DFT results

formula, system, theory, remark, mixing enthalpy ΔH_mix with respect to Ti₂SSe₃ and Ti₂STe₃ in the same 2D structure [meV/atom]
ordered TiS₀.₅Te₀.₅Se, isolated sheet, DFT-PBEsol, doubtful: it includes the strain energy of another functional's geometry, 3.736